{"compound": "Na2CsSbSe4(1 0 0) slab", "space_group": "I-42m", "method": "r²SCAN+rVV10", "E_vac − E_VBM [eV]": 5.88}
{"compound": "ScHfC2N5", "space_group": "P-1", "method": "HSE06+D3", "magnetization M [μB per atom]": 0.00}
{"compound": "WCrO4", "space_group": "I4_1md", "method": "HSE", "V/N [Å³ per atom]": 10.6}
{"compound": "NbNi2Si", "space_group": "P-3m1", "method": "r²SCAN", "crystallographic density Dx [g/cm3]": 7.95, "E_compound − E_competing phases [meV atom⁻¹]": 87, "E_coh [eV per atom]": 5.65, "total density of states (TDOS) at EF [per eV per atom]": 0.78}
{"compound": "Sn2WTi", "space_group": "P-3m1", "method": "r²SCAN", "enthalpy of formation [eV per atom]": -0.08}
{"compound": "FeCrP", "space_group": "P-62m", "method": "r²SCAN", "crystallographic density Dx [g/cm3]": 6.66, "E_compound − E_competing phases [meV atom⁻¹]": 53, "E_coh [eV per atom]": 4.30, "total density of states (TDOS) at EF [per eV per atom]": 0.36}
{"compound": "AlCaSi4N7(11-20) slab", "space_group": "P6_3mc", "method": "r²SCAN", "E_vac − E_VBM [eV]": 5.90}
{"compound": "KGe2N3", "space_group": "Cmc2_1", "method": "r²SCAN", "enthalpy of formation [eV per atom]": -0.27}
{"compound": "Tc2CrLiO6", "space_group": "R3", "method": "derived from the RPA on the spins' coupling (on r²SCAN+U's orbitals)", "RPA stabilization energy of the lowest antiferro- or ferrimagnetic order over FM [meV per magnetic atom]": 125}
{"compound": "MnFeO2(OH)", "space_group": "Cmc21", "method": "r²SCAN+U+rVV10", "V/N [Å³ per atom]": 9.9}
{"compound": "RuNi3Sb3", "space_group": "Cmcm", "method": "r²SCAN+rVV10", "remark": "the magnetic order is undecided", "magnetization M [μB per atom]": 0.09}
{"compound": "ordered Sn0.75Ge0.25S", "space_group": "R3", "method": "r²SCAN+rVV10", "crystallographic density Dx [g/cm3]": 4.52, "E_compound − E_competing phases [meV atom⁻¹]": 61, "E_coh [eV per atom]": 3.75}
{"compound": "CrTmGe", "space_group": "P-62m", "method": "r²SCAN", "remark": "4f moments left out", "magnetization M [μB per atom]": 0.00}
{"compound": "PbIn2Te4", "space_group": "P4/nbm", "method": "r²SCAN+rVV10", "remark": "with spin-orbit coupling", "E_compound − E_competing phases [meV atom⁻¹]": 34}
{"compound": "VIn3Fe2O9", "space_group": "P6_3mc", "method": "r²SCAN+U", "max. atomic moment [Bohr magnetons]": 3.84, "spontaneous magnetization [T]": 0.00, "energy of the lowest non-ferromagnetic order relative to the ferromagnetic state [meV per magnetic atom]": -116}
{"compound": "Sn2VO5", "space_group": "P21/c", "method": "r²SCAN+U+rVV10", "remark": "the magnetic order is undecided", "magnetization M [μB per atom]": 0.12}